First-principles data

With PBEsol on r2SCAN geometries, we obtain for substitutional Y on the Ta site in amorphous Ta4N5 (mean over sites) (remark: not checked against measurements; a learned potential made the glass) a substitution energy relative to bulk Y and bulk Ta of -0.81 eV.

Calculations on Ge in place of one Sc atom 4.8 Å below the Sc-terminated ScSi(010) surface (axes c < a < b) with r2SCAN+rVV10 on rescaled rev-vdW-DF2 geometries (remark: the same calculation in rev-vdW-DF2 missed its lab check on pure metals; run without spin, though it may be magnetic) yield a substitution energy E_sub (Ge on the Sc site, elemental solid reference states) of 3.58 eV.

With r2SCAN+rVV10 on rescaled rev-vdW-DF2 geometries, we obtain for Ge in place of one Si atom 4.4 Å below the Si-terminated C54-TiSi2(111) surface (axes a < b < c) (remark: the same calculation in rev-vdW-DF2 missed its lab check on pure metals; the clean surface is partly reconstructed) a substitution energy E_sub (Ge on the Si site, elemental solid reference states) of 0.28 eV.

With r2SCAN+rVV10 on rescaled rev-vdW-DF2 geometries, we obtain for Ta in place of one Si atom in the top plane of the Ru/Si-terminated CsCl-type RuSi(110) surface (remark: the same calculation in rev-vdW-DF2 missed its lab check on pure metals) a substitution energy E_sub (Ta on the Si site, elemental solid reference states) of 0.51 eV and a segregation energy ΔE_seg referenced to a like site 4.2 Å beneath the surface (negative values favour this site) of 0.08 eV.

Calculations on a single I-for-Cu substitution in the uppermost atomic plane of Cu(111) (I relaxes off the site) with RPBE on rescaled rev-vdW-DF2 geometries (remark: the same calculation in rev-vdW-DF2 missed its lab check on pure metals) yield a substitution energy ΔE_sub (I source: HI gas minus 0.5 H2, Cu sink: solid Cu) of -0.63 eV and a segregation energy ΔE_seg referenced to a like site 4.1 Å beneath the surface (negative values favour this site) of -3.49 eV.

With r2SCAN+rVV10 on rescaled rev-vdW-DF2 geometries, we obtain for a single Hf-for-Al substitution 4.9 Å under the mixed Al–Sc termination of Al3Sc(111) (remark: the same calculation in rev-vdW-DF2 missed its lab check on pure metals) a substitution energy E_sub (Hf on the Al site, elemental solid reference states) of 1.28 eV.

Calculations on the Si-terminated TaSi2(10-12) slab with I substituted at one Si site 0.4 Å below the surface (I relaxes off the site) with BEEF-vdW on rescaled rev-vdW-DF2 geometries (remark: the same calculation in rev-vdW-DF2 missed its lab check on pure metals) yield a substitution energy ΔE_sub (I source: HI gas minus 0.5 H2, Si sink: solid Si) of -1.11 eV and a segregation energy ΔE_seg referenced to a like site 4.2 Å beneath the surface (negative values favour this site) of -5.15 eV.

With BEEF-vdW on rescaled rev-vdW-DF2 geometries, we obtain for Mo(111) with one Mo atom 5.2 Å below the surface replaced by Si (remark: the same calculation in rev-vdW-DF2 missed its lab check on pure metals) a substitution energy E_sub (Si on the Mo site, elemental solid reference states) of -0.11 eV.